Computed values

Q: What does r2SCAN+rVV10 give for the (013) surface of Ba4TeSe2S (Imma) (ending in half a plane of Ba over Se3S and, on the other side, ending in half a plane of Ba over Te2SeS)?
A: The mean surface energy is 0.69 J/m², the filled surface states above valence top is 0.33 eV and the mean tensile surface stress averaged over directions is 0.0 N/m.

Q: What does DFT-r2SCAN give for the W3Mo(0 0 1) surface (P4/mmm, no. 123) (outermost layer WMo, subsurface 2 W and, on the other side, outermost layer 2 W, subsurface WMo)?
A: The mean surface energy is 4.19 J/m² and the mean tensile surface stress averaged over directions is 2.6 N/m.

Task: estimate the DFT-r2SCAN result for the VW2MnB4(0 1 0) surface (Pmm2, no. 25) (outermost layer VMnB2, subsurface W2B2 and, on the other side, outermost layer W2B2, subsurface VMnB2).
Answer: mean surface energy 3.95 J/m² and mean tensile surface stress averaged over directions 2.4 N/m

Q: What does r2SCAN+rVV10 give for the La4Se3S(0 1 0) surface (Cmmm, no. 65) (outermost layer La, subsurface 2 Se and, on the other side, outermost layer La2SeS, subsurface La)?
A: The mean surface energy is 0.75 J/m² and the mean tensile surface stress averaged over directions is 1.2 N/m.